With GGA-PBEsol, we obtain for tetragonal Au$_2$Pd$_4$MnMgN$_2$ [I4/mmm, No. 139] (remark: not the ground state) a volume of 13.6 Å³ per atom. Calculations on rock-salt NaCl with DFT-LDA yield a bulk modulus of 32 GPa. Measurements on it find a bulk modulus of 24.3 GPa. With r2SCAN+SOC, we obtain for rhombohedral Au$_2$SiSb [R$\bar{3}$m, No. 166] a density of states within about 0.2 eV of the Fermi level of 0.394 states/eV per atom and a mean Fermi velocity of 10.34 10⁵ m/s. With GGA-PBEsol, we obtain for tetragonal InTi$_3$Si$_2$ [P4/mmm, No. 123] (cell parameters taken from Ti$_3$InAl$_2$) a density of states within about 0.2 eV of the Fermi level of 0.705 states/eV per atom, a Drude plasma energy (mean over directions) of 3.760 eV, a Drude plasma energy (in the basal plane) of 4.242 eV, a Drude plasma energy (along c) of 2.534 eV, a resistivity times mean free path, ρλ (mean over directions) of 13.30 10⁻¹⁶ Ω m² and a resistivity times mean free path, ρλ (in the basal plane) of 10.29 10⁻¹⁶ Ω m². With r²SCAN, we obtain for Ca3PbF8 [Pm-3m] (-0.8% biaxial strain in the (001) plane) an energy relative to the unstrained cell of 0.966 meV/atom and a mean in-plane stress, positive in tension of -1.361 GPa. With HSE, we obtain for Cd6ZnTe7 [R3m] a lattice constant a of 4.596 Å, a lattice constant c of 79.03 Å, a density of 5.627 g/cm³ and a mean distance to the nearest neighbour of 2.801 Å. Calculations on cubic PbNiRhCd [F$\bar{4}$3m, No. 216] with r²SCAN (remark: without LO-TO splitting) yield a highest zone-center phonon of 160 cm⁻¹. Calculations on monoclinic Cu$_2$SrSiSe$_2$Te$_2$ [C2, No. 5] (cell parameters taken from BaCu$_2$SiSe$_2$Te$_2$) with HSE yield a calculated band gap of 1.92 eV. Calculations on Y2Rh2In [Immm] with HISS yield a density of states within about 0.2 eV of the Fermi level of 0.444 states/eV per atom. Calculations on Ti3Pd [Pm-3n] with HSE yield a formation energy of -0.36 eV per atom. Calculations on NbPt2 [Immm] (+3% shear strain between [100] and [001]) with PET-OMAD-S (machine-learned potential) yield a lowest optical phonon at the zone centre (negative if imaginary) of 102.0 cm⁻¹. Calculations on hexagonal PdZrGe [P$\bar{6}$m2, No. 187] with GGA-PBEsol yield a formation energy of -0.88 eV per atom.